Calculated properties

V_O + 2 H near the a-HfO₂/a-InGaZnO₄ interface, 2.0 Å into the amorphous InGaZnO4 from interface 2 | HSE (remark: one site in one model; a nearby site is lower; a lower state of another sort isn't counted; a lower structure may be missing; the passivant doesn't stay bonded at the defect; not checked against measurements) | total detachment energy of 2 H to free atoms at unchanged charge state +2 5.17 eV | energy released on binding 2 free H atoms, for EF = E_VBM of amorphous InGaZnO₄ 10.59 eV | binding energy of 2 H relative to free atoms (positive = bound), with the Fermi level at midgap of amorphous InGaZnO₄ 7.97 eV | total energy gain from adding 2 free H atoms, with the Fermi level at the bottom of the conduction band of amorphous InGaZnO₄ 5.35 eV
V_O + 2 H near the a-Al₂O₃/a-SiO₂ interface, 5.2 Å into the amorphous Al2O3 from interface 1 | HSE (remark: one site in one model; not checked against measurements) | total detachment energy of 2 H to free atoms at unchanged charge state 0 5.83 eV | total energy gain from adding 2 free H atoms, with the Fermi level at the bottom of the conduction band of amorphous Al₂O₃ 5.05 eV